{"formula": "C2 Ge1 Pb3", "sg": "P3m1", "case": "B-for-C substitution (site 2 of 2), 25% B", "xc": "PBE+D3(BJ)", "mean density of states in a window of roughly ±0.4 eV centred on EF [states/eV per atom]": 0.252}
{"formula": "Cd2 Co3 N2 Ni3", "sg": "Pmmm", "case": "O-for-N substitution (next to 4 Co and 2 Ni), 12.5% O", "xc": "GGA-PBEsol", "mean density of states in a window of roughly ±0.4 eV centred on EF [states/eV per atom]": 0.850, "DOS spin polarization near EF [%]": -38.19, "total magnetic moment per cell [Bohr magnetons]": 13.01, "maximum local spin moment [Bohr magnetons]": 0.984}
{"formula": "Al1 Cu1", "sg": "P4/mmm", "case": "Co-for-Cu substitution, under +1.5% of biaxial strain in the (001) plane, 1 in 16", "xc": "GGA-PBEsol", "mean density of states in a window of roughly ±0.4 eV centred on EF [states/eV per atom]": 0.261}
{"formula": "1T-platinum ditelluride", "case": "P-for-Te substitution, 1 in 18", "xc": "optB88-vdW", "mean density of states in a window of roughly ±0.4 eV centred on EF [states/eV per atom]": 0.358}
{"formula": "Ru3 Ta1", "sg": "Pm-3m", "case": "neutral Ta vacancy, 32-atom cell", "xc": "r²SCAN", "mean density of states in a window of roughly ±0.4 eV centred on EF [states/eV per atom]": 1.096}
{"formula": "Ni2Si (dinickel silicide)", "sg": "Pnma", "xc": "revPBE", "mean density of states in a window of roughly ±0.4 eV centred on EF [states/eV per atom]": 0.420}
{"formula": "orthorhombic nickel germanide", "case": "Al-for-Ge substitution, 1 in 16", "xc": "LDA", "mean density of states in a window of roughly ±0.4 eV centred on EF [states/eV per atom]": 0.336}
{"formula": "Mo1 S2 Se2 Ti1", "sg": "P3m1", "case": "neutral antisite Mo on the Ti sublattice, 24-atom cell", "xc": "r²SCAN", "mean density of states in a window of roughly ±0.4 eV centred on EF [states/eV per atom]": 0.320}